Computed values

SrFe$_{2}$P$_{4}$ in I4/mmm, As substitutional on P, 1/16 substitution / HSE12s (remark: doubtful: the cells may differ in a second way, such as a distortion that only some of them made, so their differences needn't come from the stated change) / density of states N(E) averaged over approximately E$_{F}$ ± 0.4 eV: 0.215 states/eV per atom
NbAu$_{2}$ in P6/mmm, (10$\bar{1}$0)-oriented surface, d$_{slab}$ = 8.0 Å / r2SCAN+SOC / density of states N(E) averaged over approximately E$_{F}$ ± 0.2 eV: 0.846 states/eV per atom
TiNbCo$_{2}$Cu in Pmc2$_{1}$ / hybrid DFT (HSE06) / density of states N(E) averaged over approximately E$_{F}$ ± 0.4 eV: 0.497 states/eV per atom
K$_{2}$SCl$_{6}$ in C2/m / r2SCAN+D3(BJ) (remark: doubtful) / electron band mass: 0.50 m_0
NbMo$_{15}$ in Pm$\bar{3}$m, neutral Nb-on-Mo antisite (site 4 of 4), 32-atom host supercell / DFT (r2SCAN) / density of states N(E) averaged over approximately E$_{F}$ ± 0.4 eV: 0.533 states/eV per atom
WMoS$_{2}$Se$_{2}$ in P2/m / MS1 (remark: doubtful) / electron band mass: 0.68 m_0
CdHgZn$_{2}$Te$_{4}$ in Cm, (010)-oriented surface, d$_{slab}$ = 11.1 Å / r2SCAN+D3(BJ)-ATM / ionization energy: 5.4 eV
Ir4Rh4Zn4Al3In in P-42m / MACE-MPA-0 (machine-learned potential) / transverse elastic wave velocity in the polycrystal: 2.712 km/s / Debye temperature derived from elastic moduli: 372.5 K
Ca$_{2}$CuO$_{3}$ in Immm, Ga substitutional on Cu, 1/5 substitution / DFT (r2SCAN) / density of states N(E) averaged over approximately E$_{F}$ ± 0.4 eV: 0.150 states/eV per atom
Hf$_{2}$Zr$_{7}$ in P$\bar{6}$2m, (10$\bar{1}$0)-oriented surface, d$_{slab}$ = 7.5 Å / r2SCAN+SOC / vacuum work function: 4.1 eV
Ba$_{3}$W$_{2}$O$_{9}$ in R$\bar{3}$c, Ir substitutional on W, 1/4 substitution / DFT (PBEsol) (remark: doubtful: differences from other cells or methods may come from unequal k-meshes, smearings or other settings) / largest on-site spin moment: 1.118 μB
LaYZnAl in F$\bar{4}$3m, Zr substitutional on La, 1/8 substitution / rev-vdW-DF2 / density of states N(E) averaged over approximately E$_{F}$ ± 0.4 eV: 0.741 states/eV per atom
CdZn$_{2}$O$_{3}$ in I$\bar{4}$m2, (100)-oriented surface, d$_{slab}$ = 8.3 Å / DFT (r2SCAN) / ionization energy: 5.8 eV
Ti$_{3}$Ga, thin (111)-oriented layer, ~9 Å thick / hybrid DFT (HSE06) / theoretical energy gap: 0.0 eV
La$_{5}$ZnPb$_{3}$ in P6$_{3}$/mcm / DFT (r2SCAN) / density of states N(E) averaged over approximately E$_{F}$ ± 0.4 eV: 1.021 states/eV per atom / Voigt–Reuss–Hill shear modulus: 20.87 GPa / Young's modulus (Voigt–Reuss–Hill average): 54.77 GPa / elastic tensor component C$_{11}$: 89.24 GPa / elastic tensor component C$_{12}$: 49.84 GPa / elastic tensor component C$_{13}$: 30.43 GPa
Sc$_{8}$As$_{3}$Te$_{3}$Se in R$\bar{3}$m, neutral Te monovacancy, 30-atom host supercell / SCAN+rVV10 / density of states N(E) averaged over approximately E$_{F}$ ± 0.4 eV: 0.556 states/eV per atom